DFT results

crystal & symmetry & theory & result \\
\hline
Sc$_{13}$Ni$_2$ & P$\bar{1}$, triclinic & r²SCAN & average Bader volume of Sc 20.7 Å^3; average Bader volume of Ni 34.1 Å^3 \\
Sr$_4$RhCuZn$_2$ & P$\bar{6}$m2, hexagonal & r2SCAN+rVV10 & average Bader volume of Sr 34.7 Å^3; average Bader volume of Rh 34.5 Å^3; average Bader volume of Cu 28.2 Å^3; average Bader volume of Zn 27.7 Å^3 \\
Ba2MgZn3Si4 & P-4m2 & r²SCAN & average Bader volume of Ba 25.2 Å^3; average Bader volume of Mg 6.7 Å^3; average Bader volume of Zn 17.1 Å^3; average Bader volume of Si 26.3 Å^3 \\
In3Ta3O6(BO3)2 & P-62m & r²SCAN & average Bader volume of In 23.4 Å^3; average Bader volume of Ta 8.9 Å^3; average Bader volume of B 1.7 Å^3; average Bader volume of O 13.9 Å^3 \\
Ca$_2$PaIr$_2$ & C2/c, monoclinic & r²SCAN & average Bader volume of Ca 15.2 Å^3; average Bader volume of Pa 26.5 Å^3; average Bader volume of Ir 34.1 Å^3 \\
Y$_2$Te & Pnma, orthorhombic & r2SCAN+rVV10 & average Bader volume of Y 23.6 Å^3; average Bader volume of Te 39.2 Å^3 \\
ordered LaCu$_2$Ga$_{0.5}$Al$_{0.5}$ & P$\bar{3}$m1, trigonal & r²SCAN & average Bader volume of La 24.5 Å^3; average Bader volume of Cu 18.8 Å^3; average Bader volume of Ga 19.9 Å^3; average Bader volume of Al 13.5 Å^3 \\
MgGa$_6$ & P4/mmm, tetragonal & r²SCAN & average Bader volume of Mg 6.2 Å^3; average Bader volume of Ga 20.5 Å^3 \\
Ca2Ni3PdGe4 & P-4m2 & r²SCAN & average Bader volume of Ca 13.1 Å^3; average Bader volume of Ni 15.4 Å^3; average Bader volume of Pd 19.8 Å^3; average Bader volume of Ge 18.6 Å^3 \\
K$_2$In$_2$GeO$_6$ & C2/m, monoclinic & r²SCAN & average Bader volume of K 18.7 Å^3; average Bader volume of In 12.1 Å^3; average Bader volume of Ge 6.5 Å^3; average Bader volume of O 14.7 Å^3 \\
ScTi3Zn4 & P4/mmm & r²SCAN & average Bader volume of Sc 11.4 Å^3; average Bader volume of Ti 12.8 Å^3; average Bader volume of Zn 19.9 Å^3 \\
TiNb2Pd & P4mm & r²SCAN & average Bader volume of Ti 11.4 Å^3; average Bader volume of Nb 17.5 Å^3; average Bader volume of Pd 21.1 Å^3 \\
TiTaN & P3m1, trigonal & r²SCAN & average Bader volume of Ti 9.9 Å^3; average Bader volume of Ta 17.9 Å^3; average Bader volume of N 10.6 Å^3 \\
Sc$_3$N$_2$S & P$\bar{3}$m1, trigonal & r²SCAN & average Bader volume of Sc 9.4 Å^3; average Bader volume of N 14.9 Å^3; average Bader volume of S 21.7 Å^3 \\
Fe$_4$RuAl$_5$ & P4/mmm, tetragonal & r²SCAN & average Bader volume of Fe 17.3 Å^3; average Bader volume of Ru 23.5 Å^3; average Bader volume of Al 6.8 Å^3 \\
Ca$_2$Rh$_2$In & Immm, orthorhombic & r²SCAN & average Bader volume of Ca 14.2 Å^3; average Bader volume of Rh 28.1 Å^3; average Bader volume of In 24.9 Å^3 \\
Ta$_3$W & R$\bar{3}$m, rhombohedral & r²SCAN & average Bader volume of Ta 16.6 Å^3; average Bader volume of W 19.7 Å^3 \\
Tl$_4$HgU$_3$O$_{12}$ & Im$\bar{3}$m, cubic & r²SCAN & average Bader volume of Tl 25.5 Å^3; average Bader volume of Hg 18.1 Å^3; average Bader volume of U 14.0 Å^3; average Bader volume of O 13.7 Å^3 \\
KBiGeS$_4$ & P2$_1$/c, monoclinic & r2SCAN+rVV10 & average Bader volume of K 21.6 Å^3; average Bader volume of Bi 22.1 Å^3; average Bader volume of Ge 12.3 Å^3; average Bader volume of S 31.2 Å^3 \\
NbCoNi$_4$ & F$\bar{4}$3m, cubic & r²SCAN & average Bader volume of Nb 13.0 Å^3; average Bader volume of Co 12.2 Å^3; average Bader volume of Ni 11.3 Å^3 \\
ordered Ba$_{0.75}$Sr$_{0.25}$ & Cmcm, orthorhombic & r²SCAN & average Bader volume of Ba 59.5 Å^3; average Bader volume of Sr 71.8 Å^3 \\
PdTeCl$_2$ & P$\bar{1}$, triclinic & r2SCAN+rVV10 & average Bader volume of Pd 18.0 Å^3; average Bader volume of Te 24.4 Å^3; average Bader volume of Cl 27.3 Å^3 \\
double perovskite La2CuIrO6 & P-1 & r2SCAN+U & average Bader volume of La 17.4 Å^3; average Bader volume of Cu 9.2 Å^3; average Bader volume of Ir 11.9 Å^3; average Bader volume of O 11.8 Å^3 \\
Ti$_4$Sn$_2$BN & P$\bar{3}$m1, trigonal & r²SCAN & average Bader volume of Ti 10.2 Å^3; average Bader volume of Sn 26.5 Å^3; average Bader volume of B 15.1 Å^3; average Bader volume of N 12.4 Å^3 \\